DFT results

Formula; System; Functional; Remark; Isotropic ³¹P hyperfine coupling a [MHz]; Axial ³¹P hyperfine coupling b (A∥ = a + 2b) [MHz]
gallium monophosphide; pair made of H in an interstitial position and a P monovacancy, charge +1, spin 1/2, about Cs symmetry, nucleus: P with 4 Ga at 2.34 to 2.36 Å, 2.34 Å from the atom with the most spin; hybrid DFT (HSE06); "this charge is never the stable one; the isotropic part lacks core polarization"; 104; 20.1